DFT results

Compound	Symmetry	Case	Functional	E_vac − E_VBM [eV]
Mg2SrO3 (010) surface	Immm	8.3 Å thick film	r2SCAN+D3(BJ)-ATM	4.6
MgBa3Ge2 (010) surface	Ibam	23.0 Å thick film	HSE12+SOC	2.2
In5NP2Sb2	R3m	(11-20) surface, 4.2 Å film	rev-vdW-DF2	5.3
half-Heusler CdNaAs (110) surface	-	4.6 Å thick film	SCAN+rVV10	3.5